Computed values

cubic Cu (Fm-3m), Cu interstitial (Cuᵢ), Cu-Cu dumbbell on the Cu site, approximately along ⟨100⟩
functional: RPBE + dilute-defect thermodynamics with r²SCAN vibrations
remark: not checked against measurements
base-10 logarithm of the equilibrium number of defects per lattice site at 400 °C: -16.6

monolayer MoSe2, etch step Cl2(g) → Cl (held as an anion, near the surface but with no covalent bond to it) + Cl (on 1 Se) (Cl2 breaking its Cl-Cl bond), cell area 1.51 nm²
functional: r²SCAN+rVV10
remark: not checked against measurements
binding energy of the reactant on the surface before reaction (negative if bound): -0.29 eV
reaction energy relative to the separated reactants: 0.52 eV

amorphous InGaZnO₄ generated with a cooling rate of 3 K/ps, Zn atom (bonded to 4 O; 2.46 Å from the defect) at interstitial H (charge -1; as a hydroxyl; nearest metals Zn at 2.3 Å, Zn at 2.5 Å, In at 2.6 Å, In at 2.6 Å and Ga at 3.0 Å)
functional: HSE06 on r²SCAN geometries
remark: such values missed their lab check; a learned potential made the glass; it may ionize in a larger cell; metals trap two of the electrons, and in HSE06 such forms are almost never as stable as charge +1
⁶⁷Zn quadrupolar coupling constant C_Q: -23.6 MHz

B-Ta₂O₅, W on the Ta site (WTa)
functional: r²SCAN with HSE06 band edges
remark: spin-orbit coupling matters here, and is left out; less sure for a partly filled d or f shell; the host's gap is unsure
(+1/0) thermodynamic transition level above the valence band edge: 3.63 eV
(+1/0) thermodynamic transition level below the conduction band edge: 1.11 eV

reaction Al(C₂H₅)₃* + CuCl* → Al(C₂H₅)₃Cl* + Cu* on the Al-terminated θ-CuAl₂(001) surface
functional: harmonic transition-state theory on rev-vdW-DF2
remark: this method missed its lab check on barriers; further bonds break past the saddle
log10 of the forward rate constant in site⁻¹ s⁻¹ at 200 °C and unit coverages: 6.7
log10 of the forward rate constant in site⁻¹ s⁻¹ at 300 °C and unit coverages: 7.6
log10 of the forward rate constant in site⁻¹ s⁻¹ at 400 °C and unit coverages: 8.2

molybdenum (100) surface, bare before adsorption, with 10.1 × 10¹⁴ Cl atoms/cm² adsorbed, reaction Cl(g) → Cl(surface), cell area 0.79 nm²
functional: rev-vdW-DF2//r²SCAN+rVV10
remark: r2SCAN+rVV10 missed its lab check; r2SCAN+rVV10's magnetism here may be an artefact
mean differential reaction energy over the range from zero to this coverage: -4.24 eV

α-quartz SiO2(0001) with 9.7 geminal silanols per nm², etch step (*O)2SiF(OH) + HF(g) + NH3(g) → (*O)2SiF2 + H2O(g) + NH3(g) (HF replacing OH, with NH3 as the proton's relay), 1.44 nm² cell
functional: r²SCAN+rVV10
Δμ per cell along the outward normal (final minus initial surface, any gaseous product removed): -0.01 e Å

Ta(NH₂)Cl₃* → TaCl₃* + NH₂* on the N-terminated ε-TaN(10-11) surface
functional: optB88-vdW//rev-vdW-DF2
remark: the same calculation in rev-vdW-DF2 missed its lab check
transition-state energy relative to the adsorbed reactant: 0.50 eV

TaN(001)/a-Al₂O₃/TaN(001) stack with 4.8 extra O atoms per nm², mean line of the regular Al atoms 3 to 5.5 Å from the metal in the amorphous Al2O3 in a stack
functional: PBEsol on r²SCAN geometries
remark: one small model of the interface; the stack has a lower, rebuilt form; the frozen core made Al's shifts 12% off in test molecules
std. dev. over atoms of the initial-state Al 2p BE shift: 0.35 eV

Σ11 (441)/(-2-25)[1-10] asymmetric tilt grain boundary in CsCl-type IrAl
functional: r²SCAN + Landauer transport
remark: this method missed its lab check on pure metals' clean boundaries; may not be converged
RA: 11.9 fΩ m²
electron reflection coefficient R (mean), (441) side incidence: 78.5 %
electron reflection coefficient R (mean), (-2-25) side incidence: 78.9 %
Landauer conductance per unit area: 0.06622 ×10¹⁵ S/m²

Ga,Ta-codoped polar orthorhombic ZrO₂ (Pca2₁) with 12.5% Ga and 12.5% Ta on the cation sites, fully relaxed, single Zr₂₄Ga₄Ta₄O₆₄ SQS
functional: r²SCAN+rVV10
remark: not checked against measurements
a-axis length: 5.291 angstrom
b lattice parameter: 5.001 angstrom
unit-cell edge c: 5.040 angstrom

a-In–Ga–Zn–O with cation ratio In:Ga:Zn = 2:2:1, In atom (bonded to 6 O; 3.67 Å from the defect) at interstitial H (charge -1; as a hydroxyl; nearest metals Zn at 2.5 Å, In at 2.7 Å, In at 2.8 Å, Ga at 2.9 Å and Zn at 2.9 Å)
functional: r2SCAN
remark: such values missed their lab check, which had only other elements; a learned potential made the glass; it may ionize in a larger cell; metals trap two of the electrons, and in HSE06 such forms are almost never as stable as charge +1; includes a lasting rearrangement of the glass
QCC C_Q for In-115: -88 MHz
asymmetry parameter η of the electric field gradient tensor: 0.87

wurtzite ZnO (P6₃mc), pair made of the Zn vacancy and Si on the Zn site (VZn–SiZn), in the q = 0 charge state
functional: r2SCAN
remark: such values missed their lab check, which had only other elements
initial-state Zn 2p ΔBE referenced to the defect-free host (1 atom, distance to defect center 2.7 Å, algebraic minimum over 2 nonequivalent sites at that distance): 0.11 eV
initial-state Zn 2p core-level shift (CLS, binding-energy scale) from pristine bulk for one atom in the shell 2.7 Å from the defect center, higher in value of the shell's 2 site classes: 0.19 eV
initial-state Zn 2p core-level binding energy shift relative to the pristine crystal for an atom 2.8 Å from the defect center: 0.13 eV
average change in zinc 2p binding energy from its perfect-crystal value for 2 atoms 3.6 Å from the defect center (initial-state approximation): -0.34 eV
average change in zinc 2p binding energy from its perfect-crystal value for 2 atoms 4.2 Å from the defect center (initial-state approximation): -0.39 eV
initial-state Zn 2p ΔBE referenced to the defect-free host (1 atom, distance to defect center 4.3 Å, algebraic minimum over 2 nonequivalent sites at that distance): -0.39 eV

gaseous AuBr
functional: PBE0-D3(BJ)
Au-Br bond length (central atom to ligand): 2.335 angstrom
IAO charge on the central Au: 0.36 e
net Bader charge on the Au center: 0.26 e

bixbyite In₂O₃ (Ia-3), Zn on the In site (ZnIn), charge 0, spin 1/2, on the In site with 6 O at a mean 2.19 Å, about C2 symmetry, nucleus: In with 6 O at 2.17 to 2.22 Å, 4.69 Å from the atom with the most spin, mean of 2 alike
functional: HSE06
remark: a lower, rearranged state exists; the isotropic part lacks core polarization
A_iso(¹¹⁵In): -10.8 MHz
axial component of the ¹¹⁵In hyperfine tensor, (A∥ − a_iso)/2: 0.23 MHz

a-In–Ga–Zn–O with cation ratio In:Ga:Zn = 3:1:1, In atom (bonded to 6 O at 2.10 to 2.35 Å), quenched structure 2, no defects
functional: LAK on r²SCAN geometries
remark: such values missed their lab check, which had only other elements; a learned potential made the glass
QCC C_Q for In-115: -264 MHz